DFT results

compound  space group  case  method  remark  result
cubic Mo3Si  Pm-3n, cubic  randomly placed Si atoms on Mo sites, 3.1 per 100 lattice sites, or 4% of the Mo sites  PBEsol  -  density of states at the Fermi level 0.50 states/(eV atom)
cubic TiN  Fm-3m, cubic  free-standing 0.94 nm diameter [111] nanowire, 54 atoms per repeat, as Ti27N27  RPBE on rescaled r²SCAN geometries  functionals differ widely on its moments  density of states at the Fermi level 0.521 states/(eV atom)
hexagonal Ti  P63/mmc, hexagonal  randomly placed interstitial O atoms, 3.1 per 100 lattice sites  r²SCAN on PBEsol geometries  -  density of states at the Fermi level 0.76 states/(eV atom)
cubic Rh  Fm-3m, cubic  free-standing 0.66 nm thick (111) film, 3 atomic layers, with 8 H atoms/nm² adsorbed in an ordered layer on the top face  RPBE on rescaled r²SCAN geometries  functionals differ widely on its moments  DOS(EF) normalised by the number of atoms in the conductor 1.85 states/(eV atom)